Simulation summary

Task: estimate the r2SCAN+rVV10 result for the etch step (*O)2SiF2 + HF(g) → (*O)SiF3 + *OH (HF breaking the Si-O back bond; once the site has reacted with 1 HF) on a-SiO2 with a surface fluorine concentration of 4.1 at./nm² (at the Si that starts bonded to F at 1.56, F at 1.57, O at 1.60 and O at 1.60 Å, whose 1.60 Å bond breaks, 1.45 nm² cell) (remark: one patch of a glass that a learned potential made; one site of one small amorphous model; the surface is metastable, as it has a lower form).
Answer: ΔE_ZPE, adsorbed reactant to TS -0.07 eV, ΔE_ZPE of the transition state vs. separated reactants 0.01 eV, ZPE correction to the reactant adsorption energy 0.08 eV and change in zero-point energy from the separated reactants to the product 0.10 eV